Computed values

Crystal & Space group & System & Theory & Result \\
\hline
CaLa$_{2}$Sb$_{2}$ & I4/mmm & - & r2SCAN+rVV10 & total magnetic moment per atom 0.00 Bohr magnetons per atom \\
AlSb$_{2}$Te$_{2}$Cl$_{4}$ & P$\bar{1}$ & - & HSE06 & computed band gap 1.18 eV \\
MgBe4Te5 & I-4m2 & - & the study of doping limits (r2SCAN+rVV10, against HSE06's band edges) & p-type Fermi-level pinning energy above the valence-band maximum -0.60 eV; E$_{CBM}$ − E$_{pin}$ for n-type doping 0.878 eV \\
HfTiN$_{2}$ & P4/mmm & - & r²SCAN & formation enthalpy -1.89 eV atom⁻¹ \\
TiV$_{2}$O$_{4}$ & Fd$\bar{3}$m & - & r2SCAN+U+rVV10 & volume per atom 11.0 Å³/atom \\
La3PtSi3 & Imm2 & - & r2SCAN+rVV10 & shear modulus 34 GPa; Young's modulus of elasticity 90 GPa \\
Li$_{2}$BaMg$_{3}$ & P6/mmm & - & r2SCAN+rVV10 & B$_{0}$ 22 GPa \\
Ta$_{13}$W$_{3}$ & Amm2 & - & r²SCAN & total magnetic moment per atom 0.00 Bohr magnetons per atom \\
In$_{15}$VSe$_{16}$S$_{8}$ & Cm & - & r2SCAN+rVV10 & B$_{0}$ 20 GPa \\
SrRh$_{2}$B$_{2}$ & Fddd & temperature: 1600 & PET-MAD & maximum minus minimum axial CTE (300–1600 K, uMLIP MD) 9.4 10⁻⁶/K \\
N$_{6}$S$_{5}$ (pentasulfur hexanitride) & C2/c & Cu$_\text{i}$ center & the study of a defect (r2SCAN+rVV10, against HSE06's band edges) & defect formation energy E$_{f}$ (E$_{F}$ at midgap, most favorable chemical potentials) 0.71 eV; midgap interstitial formation energy E$_{form}$ relative to the elemental phase 0.06 eV \\
Mn$_{2}$Pd$_{7}$Sn$_{3}$ & P$\bar{3}$m1 & (01$\bar{1}$3) facet & r²SCAN & vacuum work function 4.49 eV \\